Computed values

tetragonal CaRhIrSn2 in P4/nmm, no. 129, (100)-oriented surface, d_slab = 4.4 Å
functional: LDA
remark: doubtful: it includes the strain energy of another functional's geometry
surface energy σ: 1.13 J/m2